First-principles data

Formula & Symmetry & Case & Functional & Total energy per atom referenced to zero strain [meV/atom] & σ (uniaxial, tension positive) [GPa] \\
\hline
Na$_{2}$InGaH$_{4}$ & #38 & +2.4% uniaxial strain parallel to [001] & DFT-PBEsol & 1.010 & 0.849 \\
Al5C3N & P63mc & +1% uniaxial strain along [11-20], other dimensions held & DFT-r2SCAN & 1.220 & 3.430 \\